Calculated properties

Task: estimate the r2SCAN+U+rVV10 shifted to the HSE06 gap result for FeP5O15 in #11.
Answer: theoretical onset–gap separation (E_onset − E_gap) 0.20 eV, direct absorption onset at α = 10 μm⁻¹ 3.50 eV, absorption coefficient at 589 nm from direct transitions 0.00 per μm and η_max of an ideal 0.5 μm thick solar cell (direct transitions only) 6.3 %

Q: What does r2SCAN shifted to the HSE06 gap+SOC give for FrPbI2Br in #123?
A: The theoretical onset–gap separation (E_onset − E_gap) is 0.20 eV, the direct absorption onset at α = 10 μm⁻¹ is 2.00 eV, the absorption coefficient at 589 nm from direct transitions is 14 per μm and the η_max of an ideal 0.5 μm thick solar cell (direct transitions only) is 15.9 %.

Task: estimate the r2SCAN+rVV10 shifted to the HSE06 gap result for Ba5Al2As6 in Pbam.
Answer: theoretical onset–gap separation (E_onset − E_gap) 0.61 eV, direct absorption onset at α = 10 μm⁻¹ 1.81 eV, absorption coefficient at 589 nm from direct transitions 18 per μm and η_max of an ideal 0.5 μm thick solar cell (direct transitions only) 15.4 %

Task: estimate the r2SCAN+U shifted to the HSE06 gap result for FeV5O12 in #1.
Answer: theoretical onset–gap separation (E_onset − E_gap) 0.13 eV, direct absorption onset at α = 10 μm⁻¹ 1.14 eV, absorption coefficient at 589 nm from direct transitions 17 per μm and η_max of an ideal 0.5 μm thick solar cell (direct transitions only) 24.3 %

Task: estimate the r2SCAN+rVV10 shifted to the HSE06 gap result for LiBa2AsO in #11.
Answer: theoretical onset–gap separation (E_onset − E_gap) 0.08 eV, direct absorption onset at α = 10 μm⁻¹ 2.56 eV, absorption coefficient at 589 nm from direct transitions 3.6 per μm and η_max of an ideal 0.5 μm thick solar cell (direct transitions only) 27.5 %

Task: estimate the r2SCAN+rVV10 shifted to the HSE06 gap result for CrMoSe2S2 in #187.
Answer: theoretical onset–gap separation (E_onset − E_gap) 0.55 eV, direct absorption onset at α = 10 μm⁻¹ 0.82 eV, absorption coefficient at 589 nm from direct transitions 16 per μm and η_max of an ideal 0.5 μm thick solar cell (direct transitions only) 1.8 %

Task: estimate the r2SCAN+rVV10 shifted to the HSE06 gap result for C13H9AlBCl6N in #2.
Answer: theoretical onset–gap separation (E_onset − E_gap) 0.05 eV, direct absorption onset at α = 10 μm⁻¹ 3.31 eV, absorption coefficient at 589 nm from direct transitions 0.00 per μm and η_max of an ideal 0.5 μm thick solar cell (direct transitions only) 10.9 %

Q: What does r2SCAN+rVV10 shifted to the HSE06 gap give for TlBiP2Se6 in P21/c?
A: The theoretical onset–gap separation (E_onset − E_gap) is 0.26 eV, the direct absorption onset at α = 10 μm⁻¹ is 2.50 eV, the absorption coefficient at 589 nm from direct transitions is 1.2 per μm and the η_max of an ideal 0.5 μm thick solar cell (direct transitions only) is 19.1 %.